At the band alignment in G0W0 (on r2SCAN's bands) level, GeInTe3(0001) surface (P-31m) shows an E_vac − E_VBM at the G0W0 level of 5.96 eV and an EA (G0W0, most stable surface) of 5.08 eV. At the band alignment in G0W0 (on r2SCAN's bands) level, Cd3Mg2S4Te(100) surface (I-4m2) shows an E_vac − E_VBM at the G0W0 level of 6.41 eV and an EA (G0W0, most stable surface) of 4.18 eV. At the band alignment in G0W0 (on r2SCAN's bands) level, Ga2SSi(110) surface (I-42d) shows an E_vac − E_VBM at the G0W0 level of 6.04 eV and a depth of the G0W0 quasiparticle conduction band edge below the vacuum level of 3.74 eV. At the band alignment in G0W0 (on r2SCAN's bands) level, the (010) surface of ScSbS3 (Pnma) (atoms: as cut) shows an E_vac − E_VBM at the G0W0 level of 5.94 eV and a depth of the G0W0 quasiparticle conduction band edge below the vacuum level of 3.62 eV. At the band alignment in G0W0 (on r2SCAN's bands) level, La7O30Ta3W4(001) surface (P-1) shows an E_vac − E_VBM at the G0W0 level of 8.19 eV, a depth of the G0W0 quasiparticle conduction band edge below the vacuum level of 2.77 eV, an E_CBM − E(H⁺/H₂) at pH 7 (G0W0, vacuum energy scale) of 1.26 eV, an O₂/H₂O redox energy at pH 7 relative to the G0W0 quasiparticle VBM of 2.93 eV and a limiting driving force for water splitting at pH 7 on the most stable surface (G0W0) of 1.26 eV. According to band alignment in G0W0 (on r2SCAN's bands), the (010) surface of Cs2SiAs2 (Ibam) (atoms: as cut) has an E_vac − E_VBM at the G0W0 level of 3.03 eV and a depth of the G0W0 quasiparticle conduction band edge below the vacuum level of 0.77 eV. At the band alignment in G0W0 (on r2SCAN's bands) level, O3SbSm3(100) surface (C2/m) (remark: 4f levels left out) shows an E_vac − E_VBM at the G0W0 level of 3.43 eV, a depth of the G0W0 quasiparticle conduction band edge below the vacuum level of 1.94 eV, a hole barrier height from Si (G0W0, most stable facet) of -2.51 eV, a G₀W₀ limiting barrier height for carriers from silicon of -2.51 eV and a G0W0 electron injection barrier from Si at the most stable facet of 2.68 eV. At the band alignment in G0W0 (on r2SCAN's bands) level, the (110) surface of zinc-blende GaAs (F-43m) shows an E_vac − E_VBM at the G0W0 level of 5.75 eV, a depth of the G0W0 quasiparticle conduction band edge below the vacuum level of 4.47 eV, an E_CBM − E(H⁺/H₂) at pH 7 (G0W0, vacuum energy scale) of -0.45 eV, an O₂/H₂O redox energy at pH 7 relative to the G0W0 quasiparticle VBM of 0.49 eV and a limiting driving force for water splitting at pH 7 on the most stable surface (G0W0) of -0.45 eV. Experiment gives it an ionisation energy of 5.5 eV (zinc blende, single crystal, (110) face, cleaved in UHV) and an electron affinity of 4.07 eV (single crystal, (110) face, photoelectric threshold minus gap). At the band alignment in G0W0 (on r2SCAN's bands) level, GeS3(001) surface (P21/m) shows an E_vac − E_VBM at the G0W0 level of 5.70 eV, a depth of the G0W0 quasiparticle conduction band edge below the vacuum level of 4.23 eV, an E_CBM − E(H⁺/H₂) at pH 7 (G0W0, vacuum energy scale) of -0.21 eV, an O₂/H₂O redox energy at pH 7 relative to the G0W0 quasiparticle VBM of 0.45 eV and a limiting driving force for water splitting at pH 7 on the most stable surface (G0W0) of -0.21 eV. According to band alignment in G0W0 (on r2SCAN's bands), smithite AgAsS2(001) surface has an E_vac − E_VBM at the G0W0 level of 6.09 eV and an EA (G0W0, most stable surface) of 3.81 eV. According to band alignment in G0W0 (on r2SCAN's bands), Ga2O6Sr3(100) surface (P21) (remark: from the mean of two faces 0.7 eV apart) has an E_vac − E_VBM at the G0W0 level of 5.96 eV and an EA (G0W0, most stable surface) of 0.36 eV. At the band alignment in G0W0 (on r2SCAN's bands) level, Be2SeTe(110) surface (I-42d) shows an E_vac − E_VBM at the G0W0 level of 6.77 eV and a depth of the G0W0 quasiparticle conduction band edge below the vacuum level of 3.19 eV. According to band alignment in G0W0 (on r2SCAN's bands), chalcopyrite BeP2Si(110) surface has an E_vac − E_VBM at the G0W0 level of 6.48 eV and an EA (G0W0, most stable surface) of 4.38 eV. At the band alignment in G0W0 (on r2SCAN's bands) level, Ba2HSb(10-14) surface (R-3m) (against: InP) (remark: a learned potential puts a cut that couldn't be used 0.06 J/m² lower; the crystal distorts in a learned potential) shows an E_vac − E_VBM at the G0W0 level of 4.15 eV, a depth of the G0W0 quasiparticle conduction band edge below the vacuum level of 1.99 eV, a conduction-band discontinuity ΔEC with respect to InP (one-shot GW, lowest-energy surface) of 2.54 eV, a G0W0 hole injection barrier from InP at the lowest-energy surface of -1.83 eV and a lower of the electron and hole barriers from InP (G0W0) of -1.83 eV. According to band alignment in G0W0 (on r2SCAN's bands), the (010) surface of BeSnAsP (Cc) has an E_vac − E_VBM at the G0W0 level of 5.81 eV and an EA (G0W0, most stable surface) of 4.23 eV. According to band alignment in G0W0 (on r2SCAN's bands), lead carbodiimide(010) surface (Pnma) has an E_vac − E_VBM at the G0W0 level of 6.11 eV and a depth of the G0W0 quasiparticle conduction band edge below the vacuum level of 3.16 eV.